At the DFT (PBE) level, a two-dimensional (2D) nanosheet of HfSe2Te2Zr (uniaxial strain of -2% parallel to the shortest primitive vector) shows a DOS within ~0.2 eV of EF of 0.180 states/eV per atom, a total energy per atom referenced to zero strain of 2.701 meV/atom and an in-plane uniaxial stress (+ tensile, − compressive) of -0.852 N/m.